Computed values

[DFT-r2SCAN] ThNCl (thorium nitride chloride) in P4/nmm, #129: mean Bader effective charge QB of Th = 2.50 e, mean Bader effective charge QB of N = -1.71 e, mean Bader effective charge QB of Cl = -0.79 e
[DFT-r2SCAN] BiCd₄O(BO₃)₃ in Cm, #8: mean Bader effective charge QB of Bi = 2.01 e, mean Bader effective charge QB of Cd = 1.37 e, mean Bader effective charge QB of B = 2.40 e, mean Bader effective charge QB of O = -1.47 e
[r2SCAN+rVV10] RbLiPbBr₄ in P2₁/m, #11: mean Bader effective charge QB of Rb = 0.86 e, mean Bader effective charge QB of Li = 0.88 e, mean Bader effective charge QB of Pb = 1.23 e, mean Bader effective charge QB of Br = -0.74 e
[DFT-r2SCAN] CaNbO3 in Pnma: mean Bader effective charge QB of Ca = 1.60 e, mean Bader effective charge QB of Nb = 2.48 e, mean Bader effective charge QB of O = -1.36 e
[DFT-r2SCAN] Pb2NiUS5 in Cmc21: mean Bader effective charge QB of Pb = 1.13 e, mean Bader effective charge QB of Ni = 0.67 e, mean Bader effective charge QB of U = 2.10 e, mean Bader effective charge QB of S = -1.00 e
[DFT-r2SCAN] La₅RuPb₃ in P6₃/mcm, #193: mean Bader effective charge QB of La = 1.30 e, mean Bader effective charge QB of Ru = -1.60 e, mean Bader effective charge QB of Pb = -1.63 e
[DFT-r2SCAN] NbNi₄As₂ in P4₂/mnm, #136: mean Bader effective charge QB of Nb = 1.30 e, mean Bader effective charge QB of Ni = -0.04 e, mean Bader effective charge QB of As = -0.57 e
[DFT-r2SCAN] Sc₃Rh₂Ge₃ in Cmcm, #63: mean Bader effective charge QB of Sc = 1.58 e, mean Bader effective charge QB of Rh = -1.14 e, mean Bader effective charge QB of Ge = -0.82 e
[DFT-r2SCAN] Au2In3 in P63/mmc: mean Bader effective charge QB of Au = -0.94 e, mean Bader effective charge QB of In = 0.63 e
[DFT-r2SCAN] Co₅Ni₅Pt₂ in C2/m, #12: mean Bader effective charge QB of Co = 0.27 e, mean Bader effective charge QB of Ni = -0.01 e, mean Bader effective charge QB of Pt = -0.64 e
[r2SCAN+rVV10] CsTe2Se in P-1: mean Bader effective charge QB of Cs = 0.79 e, mean Bader effective charge QB of Te = -0.10 e, mean Bader effective charge QB of Se = -0.58 e
[r2SCAN+rVV10] Sr₄AsSe₂ in Cmcm, #63: mean Bader effective charge QB of Sr = 1.38 e, mean Bader effective charge QB of As = -2.09 e, mean Bader effective charge QB of Se = -1.56 e